Simulation summary

gas-phase dissociative electron attachment e⁻ + CoCp(CO)(N2) → CoCp(N2)⁻ + CO by ωB97M-V//ωB97X-D3(BJ) (remark: not checked against measurements; the double hybrid and the other functionals disagree; a ground state's spin is unsure; spin-contaminated) -> thermodynamic energy threshold E_thr at 0 K 0.57 eV
amorphous InGaZnO₄, Ga atom (neighbours O at 1.81, 1.81, 1.86 and 1.88 Å; nearest metal Ga at 2.85 Å; 2.46 Å from the defect) at interstitial H (charge 0; as H on metal; nearest metals Zn at 2.0 Å, Ga at 2.5 Å, Zn at 2.6 Å, Ga at 2.8 Å and Ga at 3.2 Å) by r2SCAN (remark: a learned potential made the glass; the structure isn't a minimum in HSE06; this method's Ga and In couplings were 30 to 70% too small in two measured radicals; the isotropic part lacks core polarization; this form is never the stable one in HSE06) -> Ga-69 isotropic HFCC -49.9 MHz, principal ⁶⁹Ga hyperfine coupling constant of smallest magnitude -46.6 MHz, gallium-69 principal hyperfine parameter A of intermediate magnitude -51.3 MHz, largest-magnitude ⁶⁹Ga A-tensor principal component -51.8 MHz
diamond cubic Si (space group Fd3̄m, cubic), B interstitial, charge 0, spin 1/2, about Cs symmetry, nucleus: Si with 4 Si at 2.32 to 2.38 Å, 4.58 Å from the atom with the most spin by HSE06 (remark: this charge is never the stable one) -> net spin within the atom's Voronoi cell 0.034 electrons, site-projected net spin of p character (PAW sphere) 0.006 electrons, d-projected spin magnetization within the atom's PAW sphere 0.003 electrons
interstitial F at the coincidence interface of Si-terminated CoSi2(111) with Ti(0001), one solute atom per 0.86 nm², matched at 7:12 surface cells, rotated by 10.9°, Ti strained by -2.2% and -2.2% by RPBE (remark: not checked against measurements; an idealized interface, with no sites tried inside the Ti; the partner has distorted; the interface was relaxed in a higher electronic state) -> segregation energy of the most favorable segregation site, with respect to an interstitial site in bulk CoSi₂ (negative for binding) -3.96 eV
a-In–Ga–Zn–O with cation ratio In:Ga:Zn = 10:1:1, O atom (neighbours In at 2.11 Å (which has 5 O), In at 2.19 Å (6 O), In at 2.24 Å (5 O), In at 2.33 Å (6 O)), pristine structure from quench run 1 by LAK ΔSCF on r2SCAN geometries (remark: not checked against measurements; a learned potential made the glass) -> O 1s BE shift vs. mean O BE of the defect-free film 0.02 eV
gas-phase dissociative ionization e⁻ + nBu → nPr⁺ (rearranged) + CH2 + 2 e⁻, parent molecule: butyl radical by ωB97M-V//ωB97X-D3(BJ) (remark: not checked against measurements) -> thermodynamic energy threshold E_thr at 0 K 11.29 eV
HfO₂:(Y,Ta) in the polar Pca2₁ phase, on 3.12% and 3.12% of cation sites respectively, zero stress, single Hf₃₀YTaO₆₄ SQS, homogeneous polarization switching via Pbcm, O ions crossing the cation planes by LDA (remark: the same calculation in r2SCAN+rVV10 missed its lab check; real films switch at far lower fields) -> forward-switching intrinsic E_c, from the steepest gradient of the energy–polarization path 20.0 MV/cm, intrinsic switching field from the maximum slope of the energy path, backward 21.1 MV/cm
Al(EtCp)Cl2 adsorbed on Al/Ni-terminated NiAl(110) by optB88-vdW//rev-vdW-DF2 (remark: the same calculation in rev-vdW-DF2 missed its lab check on binding energies) -> ΔG_ads (harmonic approximation, 200 °C, 10 Pa) -0.52 eV, ΔG_ads (harmonic approximation, 300 °C, 10 Pa) -0.24 eV, ΔG_ads (harmonic approximation, 400 °C, 10 Pa) 0.02 eV
(213) twin boundary in MoSi₂ with the C11b structure by RPBE (remark: not checked against measurements) -> W_sep (work of separation) 3.45 J/m²
rhombohedral YOF (space group R-3m), W on Y's site by r2SCAN with HSE06 band edges (remark: a charge may not be stable; the carriers may be the host's own) -> lower end of the stable charge-state range -4 e
clean (110) facet of Mo, reaction SiMe3(OMe) → SiMe3* + OMe* (SiMe3(OMe) = methoxytrimethylsilane), 1.12 nm² surface unit cell by rev-vdW-DF2//r2SCAN+rVV10 (remark: r2SCAN+rVV10 missed its lab check on barriers) -> barrier height measured from the adsorbed state 0.42 eV, apparent barrier (transition state vs. separated reactants) -0.43 eV
ZrN (space group Fm3̄m, cubic), interstitial Na diffusion by optB86b-vdW on r2SCAN geometries (remark: not checked against measurements) -> migration energy for three-dimensional diffusion 1.27 eV, dissolution energy of Na at the rate-limiting saddle point (reference: bulk sodium) 9.94 eV
amorphous In-Ga-Zn oxide (In:Ga:Zn = 4:2:3), O atom (bonded to 2 In and 1 Ga; 3.15 Å from the defect) at an O vacancy holding two H (charge +2; as one H on metal and a hydroxyl; the missing O was bonded to 2 In and 2 Ga; nearest metals Ga at 1.8 Å, Ga at 2.2 Å, In at 2.4 Å, In at 2.5 Å and Zn at 3.5 Å) by r2SCAN (remark: such values missed their lab check; a learned potential made the glass) -> C_Q (e²qQ/h) of ¹⁷O 5.38 MHz, electric-field-gradient (EFG) asymmetry η 0.14
aqueous C4H3O5³⁻, singlet; ligand, in any protonation state: L-malate by B3LYP-D4/C-PCM with 12 explicit outer waters -> average number of hydrogen bonds donated to outer-sphere water molecules 0.0, average number of H-bonds accepted from outer-shell waters 11.3
a regular Zn-O bond near the interface of amorphous Al2O3 on amorphous InGaZn4O7, 0.2 Å into the amorphous Al2O3 from interface 1, total charge 0, reaction: among the atoms of Zn-O + HF, a step that breaks Zn-O, O-H, O-Al, Al-O, Al-O, Al-O, Al-O and F-H and forms Ga-O, O-Al, O-Al, O-Al, Al-O, Al-F, Al-O, Al-O, Al-O, Al-F, Al-O and O-H by r2SCAN (remark: one path at one site in one model; a more direct path may be much lower; an end point may not be fully relaxed; more than one step, with one saddle converged; the path dips below its start; the products have a lower arrangement; only H's modes are counted; not checked against measurements) -> ZPE correction to the forward barrier (H) 0.056 eV, ΔZPE of the forward barrier for D 0.039 eV, ZPVE correction to the reverse reaction barrier with H -0.031 eV, ZPE correction to the reverse activation energy (D) -0.022 eV, zero-point energy correction to the reaction energy, with hydrogen 0.087 eV, reaction ZPE change, products minus reactants, with D 0.062 eV
MoOCl + I channel of gas-phase MoOClI dissociation by ωB97M-V//ωB97X-D3(BJ) (remark: not checked against measurements) -> bond cleavage energy at 0 K 2.99 eV